According to r²SCAN+rVV10, an N atom (bonded to 2 Si of the surface) of reacted NF3 (split into N (on Si) and 3 × F (on Si)) on Si(100)-(2×1) with the dangling bond of every dimer atom saturated by one Cl (adsorbed at a surface density of 0.85 × 10¹⁴ per cm²) (remark: other products may be lower) has a shortest bond length N-Si (to the surface) of 1.61 Å, a longest bond length N-Si (to the surface) of 1.67 Å and a height above the adsorbate-free surface's top heavy atom of -2.0 Å.
At the transition-state theory on r²SCAN+rVV10 level, the reaction Ta(NMe2)5 → C10H29N5Ta* + H* (by C-H scission; Ta(NMe2)5 = pentakis(dimethylamido)tantalum) on bare Co(0001) (0.84 nm² cell, gas at 10 Pa) (remark: this method missed its lab check on sticking probabilities; assumes that the H is carried off; crowded by its periodic images) shows a log10 of the net rate per site in s⁻¹, ignoring competing reactions (150 °C) of 4.1, a log10 of the net rate per site in s⁻¹, ignoring competing reactions (250 °C) of 4.1, a log10 of the net rate per site in s⁻¹, ignoring competing reactions (350 °C) of 4.0 and a log10 of the net rate per site in s⁻¹, ignoring competing reactions (450 °C) of 4.0.
According to r²SCAN, a Si dangling bond (backed by two N and one O) near the interface of Si4O5N2 on Si(001) (4.1 Å into the amorphous Si4O5N2 from interface 1, total charge 0, reaction: Si-H → bare Si + H on a nearby anion) (remark: one path at one site in one model; an end point may not be fully relaxed; the path dips below its start; not checked against measurements) has a reaction energy (final less initial state) of 0.40 eV.
At the r²SCAN+rVV10 on r²SCAN geometries level, a single Li interstitial in amorphous SiOₓ, x = 1.75 (net charge +1, Fermi energy at midgap, cell average over ground-state sites) (remark: not checked against measurements; the glass is a bond-switching model) shows a solution energy (against bulk Li) of -1.10 eV and a solution energy (against a free Li atom) of -2.72 eV.
According to r²SCAN+rVV10, a pseudomorphic Co overlayer on Zn(0001) (2 ML film) has a work function of 4.85 eV, a shortest distance from the first layer to substrate Zn of 2.57 Å, a Bader charge per atom of the first layer of 0.00 e, a magnitude of the top layer's Hirshfeld spin moment per atom of 1.90 μB and a top layer's d-band centre relative to the Fermi level of -1.67 eV.
According to HSE06 on r²SCAN geometries, an O atom (bonded to 1 In, 1 Ga and 2 Zn; 3.38 Å from the defect) at an O vacancy (charge +2; the missing O was bonded to 1 Ga and 2 Zn; nearest metals Ga at 2.5 Å, Zn at 2.8 Å, Zn at 2.9 Å, In at 3.0 Å and Ga at 3.7 Å) in low-density amorphous InGaZnO₄ (4.75 g/cm³) (remark: such values missed their lab check; a learned potential made the glass) has a quadrupole coupling C_Q of ¹⁷O of 2.04 MHz.
At the rev-vdW-DF2 level, Cl in place of one Si atom in the top plane of the Mo/Si-terminated tetragonal MoSi2(110) surface (Cl relaxes off the site) shows a height of Cl above the clean surface's top atoms of 1.64 Å, a displacement of Cl from the lattice site of 2.05 Å, a distance from Cl to the nearest Si of 2.35 Å, a distance from Cl to the nearest Mo of 2.80 Å, a Bader charge of Cl of -0.66 e and a largest displacement of a host atom of 0.24 Å.
At the RPBE//rev-vdW-DF2 level, the reaction CH3NH2* → CH2NH2* + H* on Al/Co-terminated CoAl(110) shows an activation barrier from the adsorbed reactant of 1.00 eV and an energy of the transition state relative to the gas-phase reactant of 0.51 eV.
According to PBEsol, polar orthorhombic (Pca21) HfO2 with Fe on 12.5% of the cation sites and compensating vacancies on 3.12% of the O sites (stress-free, one quasi-random Hf28Fe4O62 cell, uniform polarization reversal with oxygen crossing the cation planes, through Pbcm) (remark: the same calculation in r2SCAN+rVV10 missed its lab check; includes an atom's hop to another site; real films switch at far lower fields) has an intrinsic coercive field from the path's steepest slope (forward) of 17.0 MV/cm and an intrinsic coercive field from the path's steepest slope (backward) of 14.5 MV/cm.
According to HSE06 on r²SCAN+rVV10 geometries, Gd(Hf) substitutional point defect at the 180° domain wall with (010) wall plane in FE orthorhombic Pca2_1 HfO₂ (with the tetragonal pattern reversed and the polar layers in register, which is locally Pbca, charge -1, defect at (0, 0, 0) of the non-polar parent's cell, one defect per 53 Å² of wall, wall moving with oxygen staying in its cation tetrahedron) (remark: not checked against measurements; uncorrected for its images' field, which can attract the wall) has a barrier for the wall to step through the defect (easier direction) of 1.786 eV, a barrier for the wall to step through the defect (harder direction) of 1.824 eV, a highest overall climb for the wall to pass the defect (easier direction) of 2.117 eV and a highest overall climb for the wall to pass the defect (harder direction) of 2.165 eV.
At the scalar-relativistic LDA level, the Nb–Rh pair (neutral atoms, isolated) (lowest state identified, atoms colliding head-on, vs. initial relative kinetic energy) (remark: not checked against measurements) shows a distance of closest approach (at 1 eV) of 1.583 Å, a distance of closest approach (at 3 eV) of 1.548 Å, a distance of closest approach (at 10 eV) of 1.460 Å, a distance of closest approach (at 30 eV) of 1.319 Å, a distance of closest approach (at 100 eV) of 1.110 Å and a distance of closest approach (at 300 eV) of 0.902 Å.
At the r²SCAN on r²SCAN+rVV10 geometries level, one H2 molecule in amorphous phase of AlN (lowest-energy site in one cell, centered 2.04 Å from the nearest atom of the pristine glass, shortest contact H–N 2.19 Å) (remark: not checked against measurements; a learned potential made the glass; bonds of the glass change; for the intact gas, which may also react with the glass) shows a solution energy (from the free gas, negative if bound) of 0.42 eV.